* SrF2 in Fm-3m, (111) surface, fluorite-type structure, 16.7 Å slab, relaxed in the 1×1 cell, cut between atomic planes 1.67 Å apart, with F outermost on both sides: r2SCAN meta-GGA (remark: may be a surface state) ionization energy from the highest occupied level 8.10 eV